First-principles data

| compound | functional | remark | shortest distance to an Au atom at the most stable adsorption site [angstrom] | z_ad − z_top(clean) at the lowest-energy site [angstrom] | Bader charge in the most favourable adsorption site [e] | Hirshfeld spin moment (absolute value) of the adsorbed atom at its global-minimum adsorption site [μB] |
|---|---|---|---|---|---|---|
| lone Y ad-atom on Au(100) | r2SCAN+rVV10 | the adatom is metastable, as it's lower once it enters or rearranges the surface | 2.75 | 1.65 | 1.76 | 0.00 |